Calculated properties

orthorhombic AgTaS3 (silver tantalum sulfide) [Cmcm], magnesium-on-silver substitution, substituted fraction x = 1/6 by r²SCAN+SOC => electronic density of states near the Fermi level (within about 0.4 eV) 0.148 states/eV per atom
orthorhombic intermetallic Ca6IrAg5 [Cmmm] by N12 => electronic density of states near the Fermi level (within about 0.4 eV) 0.577 states/eV per atom
monoclinic intermetallic TiNbCo4 [C2/m], neutral nitrogen at an interstitial site, cell size N_atoms = 36 by DFT-PBEsol => electronic density of states near the Fermi level (within about 0.4 eV) 1.227 states/eV per atom
Ta3S4 [P63/m] by DFT-r2SCAN => electronic density of states near the Fermi level (within about 0.4 eV) 0.372 states/eV per atom
trigonal Zr3Ti3Ge2Si [P31m] by DFT (LDA) => electronic density of states near the Fermi level (within about 0.4 eV) 0.754 states/eV per atom
orthorhombic CaCu2O3 (calcium copper oxide) [Pmmn], tantalum-on-calcium substitution, substituted fraction x = 1/8 by HSEsol => electronic density of states near the Fermi level (within about 0.4 eV) 0.174 states/eV per atom
CaCu8Zn4 [C2/m], In substituting for Zn, 1 in 8 by r²SCAN+SOC => electronic density of states near the Fermi level (within about 0.4 eV) 0.338 states/eV per atom
trigonal BaSi2, neutral hydrogen at an interstitial site, cell size N_atoms = 27 by r²SCAN+SOC (remark: doubtful) => electronic density of states near the Fermi level (within about 0.4 eV) 0.244 states/eV per atom
Fe2CoGe [F-43m], Pd substituting for Co, 1 in 8 by vdW-DF2 => electronic density of states near the Fermi level (within about 0.4 eV) 0.717 states/eV per atom, spin polarization near EF -11.98 %, net spin magnetization integrated over the cell 41.47 μB, maximum site-projected spin moment 2.656 μB
monoclinic intermetallic LaPd8Cu4 [C2/m], cadmium-on-palladium substitution (12-fold site), substituted fraction x = 1/16 by DFT-HSE06 => electronic density of states near the Fermi level (within about 0.4 eV) 0.246 states/eV per atom
hexagonal intermetallic BaFe2Al9 [P6/mmm], platinum-on-iron substitution, substituted fraction x = 1/4 by DFT-r2SCAN => electronic density of states near the Fermi level (within about 0.4 eV) 0.411 states/eV per atom
orthorhombic intermetallic Y2PtPd5 [Pbam] by DFT-HSE06 => electronic density of states near the Fermi level (within about 0.4 eV) 0.310 states/eV per atom
cubic intermetallic NbIr7 [Fm-3m] by HISS => electronic density of states near the Fermi level (within about 0.4 eV) 0.516 states/eV per atom
MgCu6Si2 [P4/mmm], neutral Mg vacancy, 36-atom cell by DFT-HSE06 => electronic density of states near the Fermi level (within about 0.4 eV) 0.240 states/eV per atom
triclinic La6As3TeSe2 [P-1], chlorine-on-selenium substitution, substituted fraction x = 1/6 by DFT-PBEsol => electronic density of states near the Fermi level (within about 0.4 eV) 0.444 states/eV per atom
LaRh3Ga2 [P6/mmm] by DFT-r2SCAN => electronic density of states near the Fermi level (within about 0.4 eV) 0.496 states/eV per atom
cubic Ti4N (titanium nitride) [Pm-3m], fluorine-on-nitrogen substitution, F doping level: 12.5% by DFT-HSE06 => electronic density of states near the Fermi level (within about 0.4 eV) 0.634 states/eV per atom
Ti3Ga [Pm-3n], neutral Ti-on-Ga antisite, 32-atom cell by DFT (LDA) => electronic density of states near the Fermi level (within about 0.4 eV) 1.311 states/eV per atom
cubic intermetallic Ir7Ni [Fm-3m], manganese-on-iridium substitution (next to 12 Ir), substituted fraction x = 1/28 by DFT-HSE06 => electronic density of states near the Fermi level (within about 0.4 eV) 0.548 states/eV per atom, spin polarization near EF -18.59 %, net spin magnetization integrated over the cell 14.97 μB, maximum site-projected spin moment 4.075 μB
trigonal Ba3Nb2TiO9 (barium niobium titanium oxide) [P-3m1], neutral fluorine at an interstitial site, cell size N_atoms = 30 by DFT-HSE06 => electronic density of states near the Fermi level (within about 0.4 eV) 0.173 states/eV per atom
tetragonal intermetallic Ir2Ni [I4/mmm], gold-on-nickel substitution, substituted fraction x = 1/9 by DFT-HSE06 => electronic density of states near the Fermi level (within about 0.4 eV) 0.615 states/eV per atom
Sc2HfB6 [P6/mmm], neutral C interstitial, 27-atom cell by rMS-RPBEl => electronic density of states near the Fermi level (within about 0.4 eV) 0.205 states/eV per atom
cubic intermetallic VWCr2 [Fm-3m] by DFT-r2SCAN => electronic density of states near the Fermi level (within about 0.4 eV) 0.583 states/eV per atom
monoclinic intermetallic PtZn3 [C2/m], neutral vacant zinc site (site 1 of 3), cell size N_atoms = 32 by DFT-HSE06 => electronic density of states near the Fermi level (within about 0.4 eV) 0.255 states/eV per atom